Computed values

In experiments on ZnO (zincite, P63mc), the formation enthalpy is -348 kJ/mol (298 K). With r²SCAN+rVV10, we obtain for zinc oxide in Pnma a heat of formation of -1.61 eV/atom.
With r²SCAN+rVV10, we obtain for ordered InGeSiAs<sub>0.2</sub>P<sub>0.8</sub> in Pmn2<sub>1</sub> a net magnetic moment μ of 0.00 Bohr magnetons per atom.
Calculations on Ta2N in P-31m with r²SCAN, harmonic yield a frequency of the lowest-lying optic mode at the Brillouin-zone centre (r²SCAN, imaginary taken as negative) of 114 cm⁻¹, a r2SCAN frequency of the highest-lying Γ phonon before the LO-TO correction of 618 cm⁻¹, an ω<sub>min</sub> at cell-doubling q-points (r2SCAN, negative if imaginary) of 61 cm⁻¹, a wavenumber of the largest imaginary mode at the r²SCAN level (written as negative, 0 if absent) of 0 cm⁻¹, a phonon cutoff frequency from r2SCAN of 631 cm⁻¹ and a first moment of the normalized r2SCAN phonon density of states of 296 cm⁻¹.
Calculations on CaMgAg<sub>5</sub> in I-4m2 with DFT (r2SCAN) yield an electrical resistivity of a square nanowire 8 nm wide at 300 K (r2SCAN) of 24.5 μΩ·cm.
Calculations on Cd<sub>2</sub>AsI in Pbam with HSE06+D3 yield an atomic volume of 30.4 Å3/atom.
With Boltzmann equation in PET-MAD, on a structure that the potential relaxed and DFT didn't, with Mg's mass set to 108, we obtain for MgBeSe<sub>2</sub> in I-42d (temperature: 300, mass of: Mg, mass: 108.0) a mean phonon thermal conductivity at 300 K from ML-potential Boltzmann transport with mass substitution on one element of 10.08 W/m·K, a largest eigenvalue of the κ<sub>l</sub> tensor at 300 K (Peierls–Boltzmann equation, machine-learned force field, mass of one species rescaled) of 10.78 W/m·K, a lattice thermal conductivity along the least conductive direction at 300 K (BTE, machine-learned potential, atomic mass of one element changed) of 8.70 W/m·K, a lattice thermal conductivity anisotropy ratio κ<sub>max</sub>/κ<sub>min</sub> at 300 K (BTE, machine-learned potential, one element's mass changed) of 1.24, an average κ<sub>L</sub> at 300 K without isotope scattering (MLIP, BTE, one element's mass altered) of 10.79 W/m·K and an average fractional linewidth Γ/ω at T = 300 K from the ML-potential phonon BTE with a fictitious mass for one atomic species of 0.60 %.
Calculations on Ba<sub>3</sub>Sc<sub>2</sub>IrO<sub>9</sub> in P-3m1 with DFT (r2SCAN) (remark: without LO-TO splitting) yield a top zone-centre optical mode of 772 cm⁻¹.
With linear response in r²SCAN, we obtain for YZr<sub>2</sub>N<sub>3</sub> in I4/mmm an electron-phonon coupling parameter λ<sub>el</sub>-ph of 0.70.
Calculations on SrIr2O6 in P-31m with DFT (r2SCAN) yield a heat of formation of -1.40 eV/atom.
With DFT (r2SCAN), we obtain for Rb<sub>2</sub>Sn<sub>2</sub>O<sub>3</sub> in P4<sub>2</sub>/nnm a net magnetic moment μ of 0.00 Bohr magnetons per atom.
Calculations on BiCuTeSe in R3m (temperature: 300, bands: hse06) with Boltzmann transport with scattering in proportion to the density of states (r²SCAN's bands fitted to HSE06's, with spin-orbit coupling) yield a Seebeck coefficient S at 300 K and zero doping for a scattering rate proportional to the density of states of -151 μV K⁻¹.
Calculations on GaRhMo<sub>3</sub>O<sub>8</sub> in Cc with r²SCAN+U yield a maximum local magnetic moment of 1.53 Bohr magnetons and a saturation magnetic polarisation J<sub>s</sub> of 0.00 T.
With DFT (r2SCAN), we obtain for Re<sub>3</sub>CN in R3m a bulk modulus K of 408 GPa.
Calculations on molybdomenite (lead selenite) with DFT (r2SCAN) yield a r2SCAN-calculated ε<sub>inf</sub> of 4.43.
With DFT (r2SCAN), we obtain for Fe<sub>2</sub>Ir<sub>3</sub>Sn in Cmmm a G-modulus of 98 GPa and a Young's modulus E of 259 GPa.
With DFT (r2SCAN), we obtain for MgZn3S4 in P-43m an atomic volume of 20.3 Å3/atom.
With DFT (r2SCAN), we obtain for Cu<sub>2</sub>Nb<sub>4</sub>O<sub>11</sub> in Cc a calculated energy gap of 1.13 eV.
With r²SCAN with independent particles and HSE06's gap, at long wavelengths, we obtain for LuBO3 in P-62c (gap: HSE06, wavelength: 589, thickness: 500) a static refractive index in the independent-particle approximation of 1.73 and a Δn(ω→0) in the IPA of 0.014.
Calculations on LaPtAl<sub>3</sub> in I4mm with DFT (r2SCAN) yield a density of 6.75 g/cm³, an energy relative to competing phases of -17 meV/atom, an energy of cohesion of 5.00 eV/atom and an electronic DOS g(E<sub>F</sub>) of 0.48 per eV per atom.
Calculations on Fe<sub>2</sub>CoAs<sub>2</sub>P<sub>4</sub> in P-1 (wavelength: 248) with HSE06 with independent particles yield an absorption coefficient α at λ = 248 nm from the HSE06 band structure of 158.56 per μm and a HSE06 high-frequency dielectric constant in the independent-particle approximation of 15.25.
With DFT (r2SCAN), we obtain for NaScZr<sub>4</sub>Co<sub>4</sub>Bi<sub>4</sub>Te<sub>2</sub> in P3m1 an atomic volume of 22.1 Å3/atom.
With DFT (r2SCAN), we obtain for the (111) surface of V3B2 in P4/mbm an electron work function of 4.62 eV.
With AMSET (on r²SCAN's bands), we obtain for spinel ZnGa2O4 in Fd-3m (wavelength: 266, thickness: 1200, diameter: 40, bias: 3, gap: HSE06, bands: semilocal) a photodiode electron mobility μ<sub>n</sub> of 331.5 cm² V⁻¹ s⁻¹ and a hole mobility in the photodiode of 19.1 cm² V⁻¹ s⁻¹.
With DFT (r2SCAN), we obtain for KCo<sub>2</sub>Al<sub>8</sub>Si in Cmmm an atomic volume of 17.1 Å3/atom.